{"compound": "zirconium oxide sulfide", "space_group": "R-3m", "method": "r²SCAN+D4", "density [g cm⁻³]": 4.54, "energy relative to the most stable decomposition products [meV atom⁻¹]": 78, "experiment": "ZrOS (phase not stated): density = 4.87 g/cm³"}
{"compound": "Ba5Mn6C2P6", "space_group": "I4/mmm", "method": "r2SCAN meta-GGA", "net magnetization [μ_B/atom]": 0.0}
{"compound": "GeTe2", "space_group": "I-42d", "method": "HSEsol", "calculated minimum direct band gap [eV]": 1.65, "density [g cm⁻³]": 5.42, "energy relative to the most stable decomposition products [meV atom⁻¹]": 27}
{"compound": "Br6 K2 Ni1", "space_group": "P4/mnc", "method": "r²SCAN+rVV10", "E_form [eV atom⁻¹]": -1.1}